formula & case & functional & remark & result \\
\hline
freestanding ZrO₂ membrane with (001) faces and 6 cation layers, derived from the polar oIII polymorph (Pca2_1) & polar c axis, 1 H₂O adsorbed on each surface per 27 Å² cell, surfaces labeled by the as-cut polarization & PBEsol on r2SCAN+rVV10 geometries & not checked against measurements; the film left that phase as it relaxed, and what it became depends on the search; sensitive to the arrangement of H & vacuum level difference between the polar faces (positive minus negative) -0.11 eV \\
amorphous InGaZnO4 of low density (4.75 g/cm³) & O atom (bonded to 2 Ga and 1 Zn; 3.13 Å from the defect) at an O vacancy (charge +2; the missing O was bonded to 2 In and 1 Ga; nearest metals Ga at 1.7 Å, In at 2.5 Å, In at 2.7 Å, Zn at 3.1 Å and In at 3.4 Å) & DFT-r2SCAN & such values missed their lab check; a learned potential made the glass; the sign means little, as η is near 1 & C_Q(¹⁷O) 5.49 MHz; EFG asymmetry parameter η 0.90 \\
gaseous IrF2(OH) & name: difluoro(hydroxo)iridium & r2SCAN-D4//ωB97X-D3(BJ) & not checked against measurements & vertical ionization potential 10.17 eV; AIE 9.56 eV; vertical electron affinity EA_v 1.88 eV; adiabatic electron affinity EA_ad 2.32 eV; anion vertical electron detachment energy (VEDE) 2.73 eV \\
monoclinic (P21/c) HfO₂ with La on 3.12% of cation sites and F on 1.56% of anion sites & zero external stress, random alloy modelled by one Hf₃₁LaO₆₃F SQS & DFT (LDA) & not checked against measurements & average high-frequency dielectric constant ε∞ 4.95 \\
short-circuited Al(111)/wurtzite GaN(0001)/Al(111) capacitor & 8 cation planes thick, fcc Al strained to fit the film, single domain, planes counted from the interface that the polarization points away from & r2SCAN+rVV10 & not checked against measurements; an electrode reconstructed; an interface reacted & N(EF) in cation plane 1 0.032 per eV per cation; N(EF) in cation plane 2 0.0020 per eV per cation; N(EF) in cation plane 3 0.00026 per eV per cation; N(EF) in cation plane 4 5.8e-05 per eV per cation; N(EF) in cation plane 5 0.00014 per eV per cation; N(EF) in cation plane 6 0.00096 per eV per cation \\
gas-phase abstraction from In(CH₃)₃ by OH to form In(CH₂)(CH₃)₂ and H₂O & - & r2SCAN-D4//ωB97X-D3(BJ) & the same calculation in ωB97M-V missed its lab check on activation energies; the saddle lies below the separated products & 298 K activation enthalpy for the doublet channel measured from the separated-reactant asymptote -82.3 kJ mol⁻¹ \\
polar orthorhombic (Pca21) Hf0.5Zr0.5O2 with Y on 6.25% of the cation sites, compensating vacancies on 1.56% of the O sites and uncompensated vacancies on 3.12% of the O sites & stress-free, one quasi-random Hf15Zr15Y2O61 cell, single domain, axis 1 the long one and 3 along the polarization as counted from fluorite & DFT (LDA) & not checked against measurements & elastic constant C44 82 GPa; elastic constant C55 82 GPa; elastic constant C66 116 GPa \\
amorphous HfO₂ with 6.7 OH per 100 Å² of surface & reaction SiMe2(tBu)(NMe2) → SiMe2(tBu)* + NMe2* (with further changes of bonds; SiMe2(tBu)(NMe2) = (tert-butyl)(dimethylamino)dimethylsilane), slab cell with a surface area of 1.19 nm² & rev-vdW-DF2//r2SCAN+rVV10 & r2SCAN+rVV10 missed its lab check on barriers; a lower path may exist; one patch of a glass that a learned potential made & reaction barrier from the adsorbed state 1.98 eV; transition-state energy referenced to the reactants at infinite separation 1.01 eV \\
ζ-niobia & As_Nb center & DFT-HSE06 & - & nearest-neighbour As–O distance, charge state +4 1.71 angstrom; As displacement from the ideal lattice site, charge state +4 0.38 angstrom; nearest-neighbour As–O distance, charge state 0 1.75 angstrom; As displacement from the ideal lattice site, charge state 0 0.17 angstrom; nearest-neighbour As–O distance, charge state -2 1.75 angstrom; As displacement from the ideal lattice site, charge state -2 0.27 angstrom \\
Ta + Au system (two neutral atoms in free space) & lowest-energy state found, μ > 0 for Au(δ+) polarity & scalar-relativistic r2SCAN & - & μ(R = 1.6 Å) -2.43 D; μ(R = 1.8 Å) -1.57 D; μ(R = 2 Å) -1.06 D; μ(R = 2.2 Å) -1.15 D \\
gas-phase dissociation Ti(SiH3)(OMe)3⁺ (rearranged) → Ti(OMe)3 + SiH3⁺ & - & ωB97M-V//ωB97X-D3(BJ) & not checked against measurements & E_diss at 0 K 3.80 eV \\
CH2CCH2 adsorbed on Si-terminated NiSi2(111) & - & detailed balance with unit sticking on rev-vdW-DF2 & this method missed its lab check on binding energies & desorption rate constant at 200 °C, log10(k/s⁻¹) -2.7; desorption rate constant at 300 °C, log10(k/s⁻¹) 0.9; desorption rate constant at 400 °C, log10(k/s⁻¹) 3.5 \\